DFT results

Task: estimate the HSE06-D3(BJ)//r²SCAN+rVV10 result for a neutral Zn atom on Al's site in clean AlN(10-10) (1.23 nm² cell) (remark: r2SCAN+rVV10 missed its lab check; a carrier lies partly on the slab's underside; its electronic state is in doubt).
Answer: E_seg(6→3), negative = favourable -0.35 eV